Simulation summary

Crystal, Space group, System, Theory, Remark, Result, measured
Cu2GeSe3 (010) (Cc) on a La2Hf2O7 (110) (Fd-3m) substrate, -, -, r²SCAN+rVV10, -, separation work 0.818 J/m2; shortest interatomic distance across the interface 1.80 angstrom; interfacial dipole 1.06 eV, -
Fm-3m Pb(100) on F-43m BeSe(110), -, -, r²SCAN+rVV10, -, shortest interatomic distance across the interface 3.55 angstrom; interfacial dipole -0.172 eV, -
I4/mmm Ba2SnO4(001) on Fd-3m Ge(100), -, -, r²SCAN+rVV10 with HSE06 band edges, -, valence band offset ΔEv (positive if lower in Ge) -4.00 eV; conduction band offset ΔEc (positive if lower in Ge) -0.245 eV, -
single-layer SnS on an Au (111) electrode, -, -, r²SCAN+rVV10 with HSE06 band edges, "this method failed a lab check: a barrier's change between two contacts, against spectra", Ec − EF at the interface 1.17 eV; EF − Ev at the interface 0.966 eV, -
Cu (110) (Fm-3m)/CdSe (110) (F-43m) interface, -, -, r²SCAN+rVV10 with HSE06 band edges, this method failed a lab check: a barrier's change between two metals on one substrate, Ec − EF at the interface -0.182 eV; EF − Ev at the interface 1.57 eV, Cu on CdSe: Schottky barrier for electrons = 0.33 eV (300 K)
Nb4AlC3 (0001) (P63/mmc)/SrCl2 (111) (Fm-3m) interface, -, -, r²SCAN+rVV10 with HSE06 band edges, this method failed a lab check: a barrier's change between two metals on one substrate, Ec − EF at the interface 1.99 eV; EF − Ev at the interface 4.65 eV, -
I41/amd TiO2(101) on C2/m SrBi2O4(100), -, -, r²SCAN+rVV10, -, separation work 0.535 J/m2; shortest interatomic distance across the interface 1.79 angstrom; interfacial dipole 1.97 eV, -
P-3m1 NiTe2(0001) on Pnnm FeSe2(001), -, -, r²SCAN+rVV10, -, shortest interatomic distance across the interface 2.61 angstrom; interfacial dipole -0.148 eV, -
P63/mmc Tm(10-10) on R-3m LaCuO2(01-12), -, -, r²SCAN+rVV10 with HSE06 band edges, this method failed a lab check: a barrier's change between two metals on one substrate; 4f levels left out, Ec − EF at the interface 0.657 eV; EF − Ev at the interface 3.16 eV, -
TiY on amorphous ZrO2, -, -, r²SCAN with HSE06 band edges, a learned potential made the glass; doubtful, EF − Ev at the interface 4.30 eV, -
AsSe3, "C2/c, No. 15", spin-unpolarized, r²SCAN+D4, -, mass density 4.31 g/cm^3, -
Cu27Ag13, P1, -, r2SCAN meta-GGA, -, rigidity modulus 35 GPa; Young's modulus E 95 GPa, -